DFT results

Formula & System & Functional & Shortest Zn-Cu contact [Å] & Zn solute Bader net charge [e] & Normal expansion relative to the clean grain boundary [Å] \\
\hline
Zn at the Σ17 (410)[001] symmetric tilt grain boundary in fcc Cu & substituting for Cu, 1.26 solute atoms per nm² & r2SCAN meta-GGA & 2.59 & 0.34 & 0.03 \\